Computed values

We ran r2SCANh on Mo2WO6 (P-31m) and found that its maximum local magnetic moment is 1.18 μB and its net magnetization is 0.00 T. When MnFe3P4O16 (Pc) is calculated with r2SCAN+U, the cell volume per atom is 11.5 A^3/atom.